Task: estimate the DFT (PBEsol) result for YSbCu2Te4 in P2/m (remark: doubtful).
Answer: directional harmonic mean hole mass ⟨1/m_h*⟩⁻¹ 0.499 m0